Simulation summary

TiNbGeSi3 (C2, no. 5), on the lattice of HfTiGeSi3 / HSE06 / electronic DOS in a window of about ±0.2 eV centered on the Fermi energy 0.212 states/eV per atom
HfTiNbIn (P4mm) / HSE06 / electronic DOS in a window of about ±0.2 eV centered on the Fermi energy 0.654 states/eV per atom / average Fermi velocity 4.506 10⁵ m/s / G_H 55.11 GPa / VRH-averaged elastic modulus E 142.9 GPa / elastic stiffness constant C11 167.1 GPa / elastic stiffness constant C12 103.2 GPa
Ga2AlPd2Y (P-3m1, no. 164), on the lattice of YPd2ZnGa2 / WC / electronic DOS in a window of about ±0.2 eV centered on the Fermi energy 0.476 states/eV per atom
VTa (Cmmm) / r²SCAN / electronic DOS in a window of about ±0.2 eV centered on the Fermi energy 1.627 states/eV per atom / average Fermi velocity 4.061 10⁵ m/s / polarization-averaged intraband plasma energy 7.692 eV / ρ × λ (directional average) 4.109 10⁻¹⁶ Ω m²
MgSrSi4 (P6/mmm, no. 191) / PBEsol+D3 / electronic DOS in a window of about ±0.2 eV centered on the Fermi energy 0.467 states/eV per atom
Sc2C (P-3m1, no. 164), +1% biaxial strain in the (0001) plane, other dimensions held / MS-PBEl / electronic DOS in a window of about ±0.2 eV centered on the Fermi energy 0.821 states/eV per atom / average Fermi velocity 2.140 10⁵ m/s / strain energy per atom 2.396 meV/atom / average in-plane stress (tensile positive) 2.309 GPa
La2GeSi (Pmc2_1, no. 26) / r²SCAN / electronic DOS in a window of about ±0.2 eV centered on the Fermi energy 0.801 states/eV per atom
RuIrSi2 (Pmn2_1, no. 31) / SCAN / electronic DOS in a window of about ±0.2 eV centered on the Fermi energy 0.256 states/eV per atom
Ca2PSb2 (Immm, no. 71) / r²SCAN / electronic DOS in a window of about ±0.2 eV centered on the Fermi energy 0.237 states/eV per atom
HgSn3Te3Se (Amm2) / PBEsol / electronic DOS in a window of about ±0.2 eV centered on the Fermi energy 0.139 states/eV per atom / G_H 17.23 GPa / VRH-averaged elastic modulus E 43.88 GPa / polycrystalline Poisson's ratio ν (Hill average) 0.274 / isotropic aggregate V_P 2.778 km s⁻¹ / polycrystalline transverse sound velocity 1.551 km s⁻¹
Y2Zn3Al (Cm) / HSE06 / electronic DOS in a window of about ±0.2 eV centered on the Fermi energy 0.424 states/eV per atom
ReNbS3Se (P3m1, no. 156) / r²SCAN+D3(BJ) / electronic DOS in a window of about ±0.2 eV centered on the Fermi energy 0.577 states/eV per atom / spin polarization near E_F 0.67 % / G_H 25.60 GPa / VRH-averaged elastic modulus E 66.15 GPa / elastic stiffness constant C11 139.3 GPa / elastic stiffness constant C12 85.30 GPa
AgIrCu2 (P4/mmm, no. 123) / r²SCAN+SOC / electronic DOS in a window of about ±0.2 eV centered on the Fermi energy 0.542 states/eV per atom
TaCuAl4 (P4/mmm) / MGGAC / electronic DOS in a window of about ±0.2 eV centered on the Fermi energy 0.450 states/eV per atom
Ir3Mg (Imm2, no. 44), -2.25% biaxial strain in the (001) plane / vdW-DF-cx / electronic DOS in a window of about ±0.2 eV centered on the Fermi energy 0.460 states/eV per atom / average Fermi velocity 5.668 10⁵ m/s / strain energy per atom 24.74 meV/atom / average in-plane stress (tensile positive) -12.72 GPa
InB3Sb2As2 (R3m, no. 160) / WC / electronic DOS in a window of about ±0.2 eV centered on the Fermi energy 0.147 states/eV per atom
ZnIrTiY (F-43m, no. 216), on the lattice of YScIrZn / PBEsol / electronic DOS in a window of about ±0.2 eV centered on the Fermi energy 0.806 states/eV per atom / average Fermi velocity 2.664 10⁵ m/s / polarization-averaged intraband plasma energy 3.131 eV / ρ × λ (directional average) 15.15 10⁻¹⁶ Ω m²
NbV2Si2 (P4/mbm, no. 127) / PBEsol / electronic DOS in a window of about ±0.2 eV centered on the Fermi energy 0.859 states/eV per atom
Ba2Au4ZnGaIn2 (C222), +2% biaxial strain in the (001) plane, other dimensions held / LDA / electronic DOS in a window of about ±0.2 eV centered on the Fermi energy 0.575 states/eV per atom
HfNbSi2As2 (P4mm) / PBEsol / electronic DOS in a window of about ±0.2 eV centered on the Fermi energy 0.257 states/eV per atom / G_H 101.6 GPa / VRH-averaged elastic modulus E 248.7 GPa / elastic stiffness constant C11 264.7 GPa / elastic stiffness constant C12 91.51 GPa / elastic stiffness constant C13 83.24 GPa
Sc2SbBi (P6_3/mmc, no. 194), at 1.5 GPa / r²SCAN / electronic DOS in a window of about ±0.2 eV centered on the Fermi energy 0.186 states/eV per atom
AuPdCuZr (Pmmm, no. 47) / MGGAC / electronic DOS in a window of about ±0.2 eV centered on the Fermi energy 1.095 states/eV per atom / average Fermi velocity 2.815 10⁵ m/s
Nb4V (R-3m, no. 166), on the lattice of VMo4 / HSE06 / electronic DOS in a window of about ±0.2 eV centered on the Fermi energy 1.177 states/eV per atom
SrCo2Si2 (I4/mmm), on the lattice of SrCo2Ge2 / r²SCAN / electronic DOS in a window of about ±0.2 eV centered on the Fermi energy 0.495 states/eV per atom
InY2 (P6_3/mmc, no. 194), +1.2% uniaxial strain along [1-100] / r²SCAN / electronic DOS in a window of about ±0.2 eV centered on the Fermi energy 1.274 states/eV per atom / strain energy per atom 0.525 meV/atom / uniaxial normal stress (compression negative) 0.547 GPa
RuW2Nb2C5 (P3m1, no. 156) / HSE06 / electronic DOS in a window of about ±0.2 eV centered on the Fermi energy 0.276 states/eV per atom
Zr6BSi2 (P-62m), on the lattice of Ti6BSi2 / OFR2 / electronic DOS in a window of about ±0.2 eV centered on the Fermi energy 0.816 states/eV per atom
MgCa3O (Pm-3m, no. 221) / LDA+SOC / electronic DOS in a window of about ±0.2 eV centered on the Fermi energy 0.626 states/eV per atom
Ag2RuW (Amm2, no. 38) / HSE06 / electronic DOS in a window of about ±0.2 eV centered on the Fermi energy 0.390 states/eV per atom
AlMg2Si (Amm2, no. 38), on the lattice of Mg2GaSi / r²SCAN / electronic DOS in a window of about ±0.2 eV centered on the Fermi energy 0.208 states/eV per atom / average Fermi velocity 8.750 10⁵ m/s / polarization-averaged intraband plasma energy 4.985 eV / ρ × λ (directional average) 19.55 10⁻¹⁶ Ω m²
Bi2SnPd (Cmmm, no. 65) / PBEsol / electronic DOS in a window of about ±0.2 eV centered on the Fermi energy 0.570 states/eV per atom / G_H 10.50 GPa / VRH-averaged elastic modulus E 29.77 GPa / polycrystalline Poisson's ratio ν (Hill average) 0.417 / isotropic aggregate V_P 2.723 km s⁻¹ / polycrystalline transverse sound velocity 1.025 km s⁻¹
Pb4ZnSe2Te3 (I-4m2, no. 119), on the lattice of ZnHg4Se2Te3 / r²SCAN / electronic DOS in a window of about ±0.2 eV centered on the Fermi energy 0.098 states/eV per atom